DFT results

crystal, system, method, remark, result
second transition state in the aqueous cleavage of the Ga-As bond of Ga(OH)2(H2O)-AsH2 (a cluster model of GaAs) by acid hydrolysis with H3O⁺, "3 further explicit waters, etchant at 1 mol/L, hydrolysis; at this point: Ga-As breaks", ωB97M-V/SMD//B3LYP-D4, -, Ga-As Wiberg bond order (bond to the leaving group) 0.17; intrinsic atomic orbital (IAO) charge on the Ga center 1.37 e; IAO charge on the leaving As 0.17 e
intermediate in the aqueous cleavage of the Ga-As bond of Ga(OH)2(H2O)-AsH2 (a cluster model of GaAs) by water (helped by NH3), "3 further explicit waters, etchant at 1 mol/L, hydrolysis; at this point: with the bond whole and no new group other than water on the metal", ωB97M-V/SMD//B3LYP-D4, a structure keeps a stray imaginary mode, Ga-As Wiberg bond order (bond to the leaving group) 0.66; intrinsic atomic orbital (IAO) charge on the Ga center 1.18 e; IAO charge on the leaving As 0.39 e
second transition state for Ga–As bond breaking in GaAs etching by liquid water (cluster model Ga(OH)₂(H₂O)-AsH₂), "1 further explicit water, in pure water, hydrolysis; at this point: Ga-O forms and Ga-As breaks", ωB97M-V/SMD//B3LYP-D4, -, Ga-As Wiberg bond order (bond to the leaving group) 0.42; intrinsic atomic orbital (IAO) charge on the Ga center 1.23 e; IAO charge on the leaving As 0.28 e; Wiberg bond order (WBO) of the forming gallium–oxygen bond 0.34
"2nd TS of Ga-As scission in GaAs wet etching (etchant H₃PO₄, water solvent, cluster model GaCl₂(H₂O)-AsH₂)", "3 further explicit waters, etchant at 1 mol/L, a path on which the metal first binds the new group; at this point: 2 H transfers", ωB97M-V/SMD//B3LYP-D4, -, Ga-As Wiberg bond order (bond to the leaving group) 0.85; intrinsic atomic orbital (IAO) charge on the Ga center 0.80 e; IAO charge on the leaving As 0.19 e
the second transition state in the aqueous cleavage of the Ga-As bond of Ga(OH)2(H2O)-AsH2 (a cluster model of GaAs) by HBr, "3 further explicit waters, etchant at 1 mol/L, its parts already together, a path on which the metal first binds the new group; at this point: H transfer", ωB97M-V/SMD//B3LYP-D4, -, Ga-As Wiberg bond order (bond to the leaving group) 0.80; intrinsic atomic orbital (IAO) charge on the Ga center 0.93 e; IAO charge on the leaving As 0.14 e